DFT results

| Crystal | Symmetry | System | Functional | Remark | Result |
|---|---|---|---|---|---|
| Y3PdAl3Si2 | P-62m | (10-10) surface, 17.8 Å film | HSEsol | - | electronic DOS in a window of about ±0.2 eV centered on the Fermi energy 0.282 states/eV per atom |
| monoclinic Ni₂Co₅(001) surface | C2/m | slab thickness = 10.8 Å | HSE06 hybrid DFT | - | magnetic moment 1.61 μB per atom |
| Nb5Al | C2/m | Cd substituting for Al, 1 in 4 | r2SCAN+D3(BJ)+SOC | - | ΔE_sub 1.20 eV |
| Nb4W2Mo3 | P-3m1 | Sc substituting for Nb (14-fold site), 1 in 16 | HSE06 hybrid DFT | doubtful: the average over energy may be far from the value at the Fermi level itself, and can even change the other way | electronic DOS in a window of about ±0.4 eV centered on the Fermi energy 0.567 states/eV per atom |
| SrHSBr | P63mc | (11-20) surface, 9.3 Å film | r2SCAN meta-GGA | - | vertical distance between the film's topmost and bottommost nuclei 7.531 Å; shortest nearest-neighbor distance 1.342 Å |
| rhombohedral ordered Mg₀.₄Cd₀.₆Se₀.₆Te₀.₄ | R3m | - | PET-MAD-S 1.6 (machine-learned potential) | - | bulk modulus K 42 GPa |
| SnTe3 | P4/nmm | - | r2SCAN meta-GGA | - | formation enthalpy -0.08 eV atom⁻¹ |
| orthorhombic SnCuCa | Pnma | Pb_Sn, 1 out of 8 | r2SCAN+SOC | - | electronic DOS in a window of about ±0.4 eV centered on the Fermi energy 0.401 states/eV per atom |
| hexagonal CoNb(101̄0) surface | P6₃/mmc | slab thickness = 12.9 Å | GGA-PBEsol | - | electronic DOS in a window of about ±0.2 eV centered on the Fermi energy 1.336 states/eV per atom |
| monoclinic MoCa₂O₅(100) surface | C2 | slab thickness = 12.9 Å | LAK | - | VBM depth below vacuum 5.59 eV |
| tetragonal Ga₅FeTa | P4/mmm | - | r2SCAN meta-GGA | - | electronic DOS in a window of about ±0.4 eV centered on the Fermi energy 0.468 states/eV per atom |
| monoclinic ordered Ga₀.₈₇₅Al₀.₁₂₅As | Cm | neutral As_Ga (site 3 of 7), 48-site supercell | GGA-PBEsol | - | mean outward displacement of first-shell atoms from the defect site 0.128 Å; largest displacement of a host atom 0.145 Å |
| ZrAuIn | - | (10-10) film, about 12 Å thick (on the ordered crystal's own axes), with Ag for the outermost Au | GGA-PBEsol | - | average nearest-neighbor distance 2.762 Å; thickness t measured between outermost atomic centres 10.63 Å; substituent–host nearest-neighbor distance in the film 2.719 Å |
| Ta2MoAl8Ni | P3m1 | - | PBEsol+DMFT | - | largest local d moment surviving at long times in the paramagnet 0.080 μB; largest instantaneous d-shell moment m_inst 1.783 μB; m*/m_band 1.063 |
| monoclinic AgNa₄Cl₅ | C2/m | Te_Cl (site 2 of 3), 1 out of 15 | HSE06 hybrid DFT | - | calculated widest DOS gap near the Fermi level EF 1.921 eV; calculated occupied-unoccupied gap 1.294 eV; cell spin magnetic moment 1 μB; largest local magnetic moment (spin contribution) 0.572 μB |
| o-HfO₂ | Pca2₁ | Sn_Hf, 1 out of 8 | HSE06 hybrid DFT | - | a-axis length 5.274 Å; lattice constant b 5.027 Å; unit cell dimension c 5.069 Å; avg. dopant–NN distance (7 neighbors) 2.154 Å; change in cell volume per atom 0.552 % |
| triclinic ordered Hg₀.₂₅Zn₀.₇₅Te | P1 | Sb_Te (site 4 of 4), 1 out of 16 | GGA-PBEsol | - | ΔE_sub 1.21 eV |
| orthorhombic Cr₃Mn₂Ta | Amm2 | - | GGA-PBEsol | - | volumetric mass density 10.31 g cm⁻³; average nearest-neighbor distance 2.421 Å; a-axis length 2.891 Å; lattice constant b 4.071 Å; unit cell dimension c 12.22 Å; average bond length from Cr to its 8 closest atoms 2.482 Å |
| monoclinic SbAsTe₃ | C2/m | Pb_Sb, 1 out of 6 | r2SCAN+D3(BJ) | - | a-axis length 14.56 Å; lattice constant b 4.158 Å; unit cell dimension c 10.39 Å; avg. dopant–NN distance (6 neighbors) 3.161 Å; change in cell volume per atom -0.496 % |
| tetragonal ZrLaGe | P4/nmm | neutral V_Zr, 24-site supercell | SCAN+rVV10 | - | electronic DOS in a window of about ±0.4 eV centered on the Fermi energy 1.095 states/eV per atom |
| orthorhombic ZnBeS₂(010) surface | Pmn2₁ | slab thickness = 7.2 Å | HLE17 | - | CBM depth below vacuum 3.37 eV |
| rhombohedral Au₃Sb₂(112̄0) surface | R3̄m | slab thickness = 7.9 Å | HSE06 hybrid DFT | - | work function Φ 4.74 eV |
| AuBa₂P | - | (110) slab, thickness: approx. 8 Å, indexing: ordered cell, substitution: Sb for outermost P | HISS | - | VBM depth below vacuum 3.24 eV |
| monoclinic Sc₄Sb₂PS | P2/m | neutral Sc_Sb (site 1 of 2), 32-site supercell | DFT-LDA | - | electronic DOS in a window of about ±0.4 eV centered on the Fermi energy 0.564 states/eV per atom |
| hexagonal Ti₃Se₄ | P6₃/m | Ga_Ti, 5.56% Ga-doped | MS1 | - | electronic DOS in a window of about ±0.4 eV centered on the Fermi energy 0.599 states/eV per atom |
| epsilon-Ti₂N | P4₂/mnm | - | vdW-DF3-opt1 | - | electronic DOS in a window of about ±0.4 eV centered on the Fermi energy 0.517 states/eV per atom |
| orthorhombic CuNpCsS₃ | Cmcm | - | GGA-PBEsol | - | formation enthalpy -1.16 eV atom⁻¹ |
| Fe6NiPtN2 | Fm-3m | - | TM | - | electronic DOS in a window of about ±0.4 eV centered on the Fermi energy 0.831 states/eV per atom; spin polarization ratio near the Fermi energy -64.89 %; largest local magnetic moment (spin contribution) 2.518 μB; ΔE_mix vs. Pm3̄m Fe₃PtN and Pm3̄m Fe₃NiN 4.002 meV atom⁻¹ |
| orthorhombic MoPAs(010) surface | Cmc2₁ | slab thickness = 5.7 Å | DFT-LDA | - | work function Φ 5.05 eV |
| Ta3Mo5 | I4/mmm | - | SevenNet-0 (machine-learned potential) | - | average volume per atom 16.7 Å³ per atom |
| monoclinic Pd₂Pt₄V(110) surface | C2/m | slab thickness = 10.5 Å | r2SCAN+SOC | - | electronic DOS in a window of about ±0.2 eV centered on the Fermi energy 0.820 states/eV per atom |
| monoclinic ordered In₀.₂₅Al₀.₇₅As₀.₂₅Sb₀.₇₅ | Pm | - | SevenNet-0 (machine-learned potential) | - | average volume per atom 29.8 Å³ per atom |